First-principles data

Within r2SCAN+rVV10, the reaction Si-N + H2S → Si-SH + H-N of one molecule with one Si-N bond in amorphous SiN:H containing 20 at.% hydrogen (modeled as Si<sub>44</sub>N<sub>62</sub>H<sub>26</sub>) (at one 1.79 Å bond picked for a low transition state, for a low product and as typical, with the attacked Si bonded to 1 H and 3 N, and the leaving N to 1 H and 2 Si at angles of 109° and 136° to the bond, with the molecule beside it, before it reacts) (remark: the glass is a bond-switching model) is found to have a distance from the attacked Si to the leaving N of 1.79 Å, a distance from the attacked Si to the molecule's S of 3.01 Å, a distance from the molecule's S to the transferred H of 1.35 Å and a distance from the leaving N to the transferred H of 3.76 Å.

The reaction Si-N + H2 → Si-H + H-N of one molecule with one Si-N bond in amorphous SiOCN network in which 11% of the atoms are hydrogen (simulation cell Si<sub>40</sub>O<sub>40</sub>N<sub>18</sub>C<sub>10</sub>H<sub>14</sub>) (at one 1.74 Å bond picked for a low transition state, with the attacked Si bonded to 1 O, 1 N and 2 C, and the leaving N to 1 H and 2 Si at angles of 113° and 121° to the bond, in the product) was studied in r2SCAN+rVV10 (remark: the glass is a bond-switching model), where its distance from the attacked Si to the leaving N equals 3.09 Å, its distance from the attacked Si to the molecule's attacking H equals 1.46 Å, its distance from the molecule's attacking H to the transferred H equals 2.11 Å and its distance from the leaving N to the transferred H equals 1.01 Å.

The reaction Si-N + NH3 → Si-NH2 + H-N of one molecule with one Si-N bond in a-SiCN:H with 39 at.% H (modeled as Si<sub>36</sub>N<sub>22</sub>C<sub>28</sub>H<sub>54</sub>) (at one 1.72 Å bond picked as typical, with the attacked Si bonded to 3 N and 1 C, and the leaving N to 1 H and 2 Si at angles of 118° and 128° to the bond, with the molecule beside it, before it reacts) was studied in r2SCAN+rVV10 (remark: the glass is a bond-switching model), where its distance from the attacked Si to the leaving N equals 1.72 Å, its distance from the attacked Si to the molecule's N equals 5.24 Å, its distance from the molecule's N to the transferred H equals 1.02 Å and its distance from the leaving N to the transferred H equals 3.68 Å.